Calculated properties

r2SCAN meta-GGA gives Sr2AsH in R-3m a density of 3.77 g/cm³ and an energy above competing phases of 140 meV/atom.
optB86b-vdW gives AgBiSCl2 in Cmcm a density of 5.83 g/cm³ and an energy above competing phases of -28 meV/atom.
r2SCAN+rVV10 gives BiCl3 in P63/m a density of 5.22 g/cm³ and a cohesive energy of 2.83 eV/atom. Experiment gives BiCl3 (Pna21) a density of 4.75 g/cm³ (printed as specific gravity) and a cohesive energy of 951.2 kJ/mol (298 K, enthalpy of atomisation at 298.15 K).
r2SCAN+rVV10 gives orthorhombic CuTe a density of 6.99 g/cm³, an energy above competing phases of -14 meV/atom, a cohesive energy of 3.39 eV/atom and a states at Fermi level of 0.35 per eV per atom. When it is measured, the density is 7.09 g/cm³ (orthorhombic, 298 K) and the cohesive energy is 578 kJ/mol (heats of formation).
r2SCAN meta-GGA gives LiSr2Pd2 in Immm a density of 5.36 g/cm³, an energy above competing phases of -2 meV/atom, a cohesive energy of 3.18 eV/atom and a states at Fermi level of 0.38 per eV per atom.
DFT (PBE) gives SrTaH3 in Pm-3m a density of 7.37 g/cm³, an energy above competing phases of 410 meV/atom, a cohesive energy of 3.29 eV/atom and a states at Fermi level of 0.61 per eV per atom.
DFT (PBEsol) gives Lu2MgPd3 in P4/mmm a density of 10.52 g/cm³ and a states at Fermi level of 0.42 per eV per atom.
r2SCAN+rVV10 gives PbBi2Te2 in P-3m1 a density of 8.44 g/cm³, an energy above competing phases of 7 meV/atom, a cohesive energy of 2.92 eV/atom and a states at Fermi level of 0.03 per eV per atom.
r2SCAN+rVV10 gives AcTe3S in P4/nmm a density of 6.82 g/cm³, an energy above competing phases of 36 meV/atom, a cohesive energy of 4.07 eV/atom and a states at Fermi level of 0.30 per eV per atom.
r2SCAN+rVV10 gives InCrBr3 in C2/c a density of 4.65 g/cm³, an energy above competing phases of 22 meV/atom and a cohesive energy of 3.03 eV/atom.
r2SCAN+rVV10 predicts that KAu(SeH)2 in C2 has a density of 4.69 g/cm³ and a cohesive energy of 2.86 eV/atom.
r2SCAN meta-GGA predicts that CaSO4 in Ama2 (no spin) has a density of 2.98 g/cm³ and a cohesive energy of 5.10 eV/atom. In the lab, CaSO4 (Cmcm) shows a cohesive energy of 2887.8 kJ/mol (298.15 K, enthalpy of atomisation at 298 K). In the lab, CaSO4 (anhydrite, Cmcm) shows a density of 2.9 g/cm³ (given as specific gravity).